Q: What does PBEsol give for AsB<sub>2</sub>Sb (R3m, no. 160) (under uniaxial strain of -1.5% in the [1-100] direction)?
A: The energy relative to the unstrained cell is 2.743 meV/atom and the uniaxial stress, positive in tension is -3.698 GPa.

Q: What does PBEsol give for strontium europium copper arsenide (SrEuCu<sub>2</sub>As<sub>2</sub>) (P-3m1, no. 164)?
A: The density of states within about 0.2 eV of the Fermi level is 0.947 states/eV per atom, the spin polarisation near the Fermi level is 92.25 %, the shear modulus (Hill average) is 46.88 GPa, the Young's modulus (Hill average) is 115.0 GPa, the elastic constant C11 is 160.5 GPa and the elastic constant C12 is 42.70 GPa.

Task: estimate the PBEsol result for F<sub>2</sub>SSeZn<sub>2</sub> (P1, no. 1).
Answer: static dielectric constant 6.0

Q: What does rVV10 give for SSe<sub>2</sub>Te<sub>3</sub>Zr<sub>3</sub> (P1, no. 1)?
A: The bulk modulus is 30 GPa.

Q: What does LDA give for tin lead arsenide (Sn<sub>5</sub>PbAs<sub>6</sub>) (Cm, no. 8) (remark: doubtful: it includes the strain energy of another functional's geometry)?
A: The formation energy is 0.00 eV per atom.

Q: What does r2SCAN+D4 give for cesium silver oxide (CsAgO<sub>2</sub>) (C2/c, no. 15)?
A: The formation energy is -0.77 eV per atom.

Task: estimate the AM05 result for magnesium cadmium sulfide (Mg<sub>3</sub>Cd<sub>5</sub>S<sub>8</sub>) (R3m, no. 160) (remark: doubtful: it includes the strain energy of another functional's geometry).
Answer: formation energy -0.86 eV per atom

Q: What does LDA (VWN) give for Ag3Sb (Pmmn)?
A: The density of states within about 0.2 eV of the Fermi level is 0.243 states/eV per atom.